Formula & Space group & Functional & Theoretical excess of the least direct gap over the band gap by G0W0, before the exciton [eV] \\
\hline
monoclinic C$_{18}$H$_{16}$N$_4$S$_2$ & P2$_1$/c, No. 14 & G₀W₀@r2SCAN & 0.29 \\
double perovskite NbScCa$_2$O$_6$ & - & G₀W₀@r2SCAN & 0.00 \\